Calculated properties

| crystal | space group | system | functional | remark | result | measured |
|---|---|---|---|---|---|---|
| In3AlO6 | R3 | lead atom occupying an aluminum lattice site (Pb_Al), 1 in 4 | DFT (r2SCAN) | doubtful | net spin magnetisation per cell 0.481 Bohr magnetons; max. atomic spin moment ms 0.096 Bohr magnetons | - |
| GaAl4N5 | C2/m | neutral N interstitial, 30-atom cell | DFT (PBE) | - | net spin magnetisation per cell 1 Bohr magnetons; max. atomic spin moment ms 0.212 Bohr magnetons | - |
| SbBN2 | P-3m1 | carbon atom occupying a nitrogen lattice site (C_N) (next to 3 Sb), 1 in 16 | DFT-LDA | doubtful | net spin magnetisation per cell 0.367 Bohr magnetons; max. atomic spin moment ms 0.284 Bohr magnetons | - |
| FeCoPd2 | Pmmm | - | DFT (r2SCAN) | - | magnetization M 1.5 μB/atom | - |
| gudmundite (FeSbS) | - | (010)-oriented surface, 11.7 Å film | SevenNet-l3i5 (machine-learned potential) | - | surface formation energy 0.6 J/m² | - |
| Sr2HfSnO6 | I4/m | - | DFT-LDA | - | ΔEf -3.4 eV atom⁻¹ | - |
| α-BeO(11-20) surface | - | 8.1 Å film | SCAN | - | ionization energy 7.7 eV | - |
| Ge2TeSe | - | freestanding sheet | HSE03 | doubtful: it includes the strain energy of another functional's geometry | enthalpy of mixing from the two-dimensional end members GeTe and GeSe of the same structure type 7.987 meV atom⁻¹ | - |
| HfTiO4 | P21/m | N substituting for O (next to 1 Ti), 1 in 32 | DFT (PBEsol) | - | net spin magnetisation per cell 1 Bohr magnetons; max. atomic spin moment ms 0.476 Bohr magnetons | - |
| ZrTiN2 | R-3m | Nb substituting for Zr, 1 in 7 | DFT-LDA | - | N(E) within ~0.4 eV of EF 0.383 states/eV per atom | - |
| Ga2Al2SbAs3 | Pm | - | DFT (r2SCAN) | doubtful: it includes the strain energy of another functional's geometry | GaAlSb2–GaAlAs2 mixing energy (R3m endmembers as reference) 21.87 meV atom⁻¹ | - |
| Si2GeSn | P3m1 | (11-20) surface, 8.1 Å film, hydrogen-capped | DFT (PBEsol) | - | theoretical band gap 1.3 eV | - |
| FeS | - | freestanding sheet | DFT (r2SCAN) | - | workfunction 4.9 eV | - |
| MnPtS4 | - | freestanding sheet | DFT-LDA | doubtful: it includes the strain energy of another functional's geometry | ΔEf -0.4 eV atom⁻¹ | - |
| HfPtSi | Pnma | neutral platinum on the silicon site (Pt_Si), 24-atom cell, from the pure elements | DFT (PBE) | - | defect formation enthalpy ΔHf 1.2 eV | - |
| YInO3 | R32 | neutral oxygen vacancy (V_O) (site 2 of 2), 30-atom cell, from the pure elements | MACE-MPA-0+D3(BJ) (machine-learned potential) | - | defect formation enthalpy ΔHf 4.6 eV | - |
| hcp Rh(0001) surface | P6_3/mmc | 4.3 Å film | DFT-LDA | - | workfunction 5.4 eV | Rh (fcc, Fm-3m): work function = 4.98 eV (298 K) |
| Au3Li(111) surface | Pm-3m | 9.2 Å film | DFT (PBEsol) | - | theoretical band gap 0.0 eV | - |
| C4Si | R-3m | - | hybrid DFT (HSE06) | - | theoretical band gap 1.7 eV | - |
| Sr2RuSnO6 | I4/m | gallium atom occupying a ruthenium lattice site (Ga_Ru), 1 in 4 | DFT (PBEsol) | - | length of lattice vector a 5.572 Å; unit cell dimension c 8.088 Å; average nearest-neighbor distance at the 6-coordinate dopant site 1.993 Å; relative variation of the volume per atom -0.506 % | - |
| pyrite-type RuTe2 | - | iodine atom occupying a tellurium lattice site (I_Te), 1 in 16 | DFT (r2SCAN) | - | length of lattice vector a 6.446 Å; average nearest-neighbor distance at the 4-coordinate dopant site 2.777 Å; relative variation of the volume per atom 0.297 % | - |
| Ni2Cu3Al5 | Cm | - | DFT (PBEsol) | - | ΔEf -0.4 eV atom⁻¹ | - |
| HfScW2V2 | Imm2 | - | DFT (PBEsol) | - | theoretical band gap 0.0 eV | - |
| LaYTa2O8 | Cm | - | DFT (PBE) | - | volume 16 Å3/atom | - |
| PtPdGe2(010) surface | Pmn2_1 | 5.7 Å film | DFT (PBEsol) | - | workfunction 4.8 eV | - |
| PbGeCSi(11-20) surface | R3m | 3.9 Å film | DFT (PBE) | - | ionization energy 4.7 eV | - |
| Zn2SiO4-II | - | neutral hydrogen in an interstitial position (H_i), 28-atom cell | DFT (PBEsol) | - | theoretical largest Eg near the Fermi energy 2.633 eV; theoretical energy gap between occupied and unoccupied states 0.000 eV | undoped Zn2SiO4 (willemite, R-3): band gap = 5.4 eV |
| delta′-Ti2N(101) surface | I4_1/amd | 11.2 Å film | PW91 | - | density of states at the Fermi level 0.767 states/eV per atom | - |
| Mg2CdO3(10-10) surface | P-3m1 | 10.8 Å film | DFT (r2SCAN) | - | surface formation energy 2.6 J/m² | - |
| BiSb5Se3Te6 | Cm | - | PET-OMat-S+D3(BJ) (machine-learned potential) | without LO-TO splitting | top zone-centre optical mode 176 cm-1 | - |
| zinc-blende GaAs | F-43m | - | PBE+D3(BJ) | doubtful: it includes the strain energy of another functional's geometry | ΔEf -0.3 eV atom⁻¹ | formation enthalpy = -17 kcal/mol (298 K) |
| Sc3YAl2N6 | C2 | magnesium atom occupying an aluminum lattice site (Mg_Al) (6-fold site), 1 in 6 | DFT (PBE) | - | substitutional energy 1.3 eV | - |